Simulation summary

Task: estimate the PBE0-D3(BJ)//ωB97X-D3(BJ) result for gaseous Ge2 (name: digermanium) (remark: not checked against measurements).
Answer: first vertical ionization energy 7.54 eV, ionization energy (adiabatic) 7.52 eV, vertical EA 1.86 eV, adiabatic electron affinity 1.86 eV and vertical detachment energy (VDE) of the anion 1.96 eV

Q: What does scalar-relativistic ωB97M-V give for the B + Cr system (two neutral atoms in free space) (lowest state found, head-on (180° c.m. scattering), c.m. energies) (remark: not checked against measurements)?
A: The minimum interatomic separation R_min in a collision at 1000 eV is 0.310 Å and the minimum interatomic separation R_min in a collision at 3000 eV is 0.1877 Å.

Task: estimate the HSE06 on r2SCAN geometries result for a Ga atom (bonded to 4 O; 3.68 Å from the defect) at interstitial H (charge -1; as a hydroxyl; nearest metals Zn at 2.3 Å, Zn at 2.4 Å, In at 2.5 Å, Zn at 2.8 Å and Zn at 3.1 Å) in amorphous mixed oxide of indium, gallium and zinc in the atomic proportions 1:1:2 (remark: such values missed their lab check; a learned potential made the glass; metals trap two of the electrons, and in HSE06 such forms are almost never as stable as charge +1).
Answer: ⁷¹Ga C_Q 19.2 MHz

Q: What does HSE06 on r2SCAN+rVV10 geometries give for Ce-substituted Pca2₁ HfO2, 6.25% of cation sites ((111) film, +1% biaxial strain, one Hf30Ce2O64 SQS) (remark: not checked against measurements)?
A: The calculated band gap (counting any defect levels) is 3.96 eV.